Simulation summary

HSE gives a complex of a substitutional Cl impurity at the C site and interstitial H in 4H-silicon carbide [P6_3mc, no. 186] (4H polytype, charge +1, spin 1/2, on the quasi-cubic site of C, about C1 symmetry, nucleus: Cl with 4 Si at 2.21 to 2.51 Å, part of the defect, 2.51 Å from the atom with the most spin) (remark: the isotropic part lacks core polarization; in a test radical the isotropic part was over 25% off the all-electron value) an isotropic ³⁵Cl hyperfine coupling a of 75.0 MHz and an axial ³⁵Cl hyperfine coupling b (A∥ = a + 2b) of 2.03 MHz.